Simulation summary

The band of the Si-O stretch of OH bonded to Si (mixed with the bend of OH bonded to Si; the higher in wavenumber of 2 such; one mode per cell) at the reacting site before the step O-H* + O-Ru(C5H5)* → (O)2Ru* + CpH (earlier: RuCp2 binds at O-H and loses Cp as CpH) on amorphous SiO$_{2}$ with a surface OH density of 4.1 nm⁻² (cell covering 1.5 square nanometres) was studied in r2SCAN+rVV10 (remark: not checked against measurements; one small patch, and a learned potential made the glass), where its infrared intensity (per cell, field normal to the surface) equals 3.7 km/mol.